Computed values

monoclinic Ca3Zn4 (space group C2/m, #12), lithium-on-zinc substitution (8-fold site), 1 of 20 replaced by r2SCAN meta-GGA -> a 5.974 Å, b-axis lattice constant 19.28 Å, cell length c 4.022 Å, ⟨dNN⟩ (dopant site, 2-fold coordination) 2.648 Å, ΔV_atom/V_atom 1.122 %
Zr4Ni3PdBi4 (space group Fmm2) by r2SCAN+D3(BJ) -> mean bond length at the Pd site for 9-fold coordination 2.708 Å
tetragonal stannic sulfide (space group I4_1/amd, #141) by DFT (PBEsol) -> a 7.319 Å, cell length c 10.34 Å
pyrite-type PbO2 (space group Pa-3), Al substituting for Pb, 1 in 16 by HSE06 hybrid DFT -> calculated highest occupied to lowest unoccupied eigenvalue gap 0.150 eV, total magnetic moment per cell 1 Bohr magnetons, max. atomic spin moment ms 0.513 Bohr magnetons
monoclinic Pt4CuSn(100) surface (space group C2/m, #12), 6.6 Å thick film by HSE03+SOC -> average DOS within approximately ±0.2 eV of the Fermi level 0.503 states/eV per atom
monoclinic Hg3Zn2Te5 (space group Cm, #8), gallium-on-zinc substitution, 1 of 6 replaced by TM (remark: doubtful: it includes the strain energy of another functional's geometry) -> ΔE_sub 0.76 eV
monoclinic La2Ir2Ga3 (space group C2/m, #12) by r2SCAN meta-GGA -> Debye temperature ΘD from the average sound velocity 232.1 K
alpha-AgGaO2 (space group R-3m), Mo substituting for Ga, 1 in 7 by r2SCAN meta-GGA (remark: doubtful: two programs disagree under PBEsol) -> max. atomic spin moment ms 2.402 Bohr magnetons
rhombohedral HfPt2S6 (space group R-3, #148), sheet, layer number N = 1 by r2SCAN+D3(BJ) -> energy of cleavage 0.35 J m-2
monoclinic Si10C9Br (space group Cm, #8), near configuration by SevenNet-l3i5 (machine-learned potential) (remark: doubtful: the cells may differ in a second way, such as a distortion that only some of them made, so their differences needn't come from the stated change) -> defect–defect interaction energy (negative if attractive) 0.991 eV
tetragonal CaLa2CoBi (space group P4/mmm, #123), neutral calcium-on-lanthanum antisite, simulation box of 30 atoms by r2SCAN meta-GGA -> average DOS within approximately ±0.4 eV of the Fermi level 0.557 states/eV per atom
tetragonal Ta3TiC4(100) surface (space group I4/mmm, #139), 6.6 Å thick film by r2SCAN meta-GGA -> surface energy 1.66 J m-2